First-principles data

Calculations on neutral antisite Al on the Sc sublattice (Al_Sc) in tetragonal Al₅CoSc (#123) (28-atom cell, from the pure elements) with rMS-RPBEl yield a ΔEf of 2.69 eV.